harmonic transition-state theory on rev-vdW-DF2 predicts that CF2C(O)O(ads) → CFC(O)O(ads) + F(ads) on the Ir(100) surface (remark: this method missed its lab check on barriers) has a log10 of the forward rate constant in s⁻¹ (200 °C) of 7.2, a log10 of the forward rate constant in s⁻¹ (300 °C) of 8.3, a log10 of the forward rate constant in s⁻¹ (400 °C) of 9.2 and a log10 of the backward rate constant in s⁻¹ (300 °C, per site at unit coverages) of 2.4.
harmonic transition-state theory on r2SCAN+rVV10//rev-vdW-DF2 predicts that the elementary step Ni(CO)4* → Ni(CO)3* + CO* on NiAl(110) (Al/Ni termination) precovered with 4.3 C2H5 per nm² (surface cell area 0.94 nm²) (remark: the same calculation in rev-vdW-DF2 missed its lab check on clean surfaces' barriers; the layer rearranges into a higher form than its reference, and a lower one may exist; may be too fast, as any rise to the separated fragments isn't counted) has a log10 of the forward rate constant in s⁻¹ (200 °C) of 11.3, a log10 of the forward rate constant in s⁻¹ (300 °C) of 11.5 and a log10 of the forward rate constant in s⁻¹ (400 °C) of 11.6.
harmonic transition-state theory on rev-vdW-DF2 predicts that the H-elimination step cyclo[C(CH3)(O)CHCCHCH]* → cyclo[C(CH3)(O)CHCCCH]* + H* on an Rh(100) slab (remark: this method missed its lab check on barriers) has a log10 of the forward rate constant in s⁻¹ (200 °C) of 8.2, a log10 of the forward rate constant in s⁻¹ (300 °C) of 9.1, a log10 of the forward rate constant in s⁻¹ (400 °C) of 9.8 and a log10 of the backward rate constant in s⁻¹ (300 °C, per site at unit coverages) of 8.9.
harmonic transition-state theory on rev-vdW-DF2 predicts that the reaction MoO2(acac)2* → MoO2(CH3C(O)CHC(CH2)O)(acac)* + H* on Mo(321) precovered with 16.2 B per nm² (1.67 nm² cell, acac: acetylacetonate) (remark: this method missed its lab check on clean surfaces' barriers; may be too fast, as any rise to the separated fragments isn't counted) has a log10 of the forward rate constant in s⁻¹ (200 °C) of 4.6, a log10 of the forward rate constant in s⁻¹ (300 °C) of 5.9, a log10 of the forward rate constant in s⁻¹ (400 °C) of 6.8 and a log10 of the reaction probability per collision from the gas (300 °C) of 0.0.
harmonic transition-state theory on rev-vdW-DF2 gives the reaction Ta(CH3C(CH2)(CH3)N)(N(CH3)2)3* → Ta(N(CH3)2)3* + CH3C(CH2)(CH3)N* on N-terminated ε-TaN(10-11) (remark: this method missed its lab check on barriers) a log10 of the forward rate constant in s⁻¹ (200 °C) of -2.8, a log10 of the forward rate constant in s⁻¹ (300 °C) of -0.1, a log10 of the forward rate constant in s⁻¹ (400 °C) of 1.9 and a log10 of the backward rate constant in s⁻¹ (300 °C, per site at unit coverages) of -11.7.
harmonic transition-state theory on optB88-vdW//rev-vdW-DF2 predicts that the reaction CH3CH2CH2CH3* → CH3CH2CH2CH2* + H* on Al/Ru-terminated RuAl(110) (remark: the same calculation in rev-vdW-DF2 missed its lab check on barriers) has a log10 of the forward rate constant in s⁻¹ (200 °C) of 5.4, a log10 of the forward rate constant in s⁻¹ (300 °C) of 6.6, a log10 of the forward rate constant in s⁻¹ (400 °C) of 7.4, a log10 of the backward rate constant in s⁻¹ (300 °C, per site at unit coverages) of 7.2 and a log10 of the reaction probability per collision from the gas (300 °C) of -3.0.
harmonic transition-state theory on r2SCAN+rVV10//rev-vdW-DF2 predicts that the reaction SiHCl* → SiH* + Cl* on Ni/Si-terminated NiSi(010) (axes b < a < c) (remark: the same calculation in rev-vdW-DF2 missed its lab check on barriers; the saddle is mainly another motion than the bond's breaking) has a log10 of the forward rate constant in s⁻¹ (200 °C) of 6.9, a log10 of the forward rate constant in s⁻¹ (300 °C) of 8.0, a log10 of the forward rate constant in s⁻¹ (400 °C) of 8.7 and a log10 of the backward rate constant in s⁻¹ (300 °C, per site at unit coverages) of 6.5.
harmonic transition-state theory on rev-vdW-DF2 gives the elementary step CH3CH2OH* → CH3CH2O* + H* on CH3-covered Ru(0001) with 5.9 preadsorbed CH3 per nm² (surface cell area 1.02 nm²) (remark: this method missed its lab check on clean surfaces' barriers) a log10 of the forward rate constant in s⁻¹ (200 °C) of 7.5, a log10 of the forward rate constant in s⁻¹ (300 °C) of 8.4, a log10 of the forward rate constant in s⁻¹ (400 °C) of 9.1 and a log10 of the backward rate constant in s⁻¹ (300 °C, per site at unit coverages) of 2.1.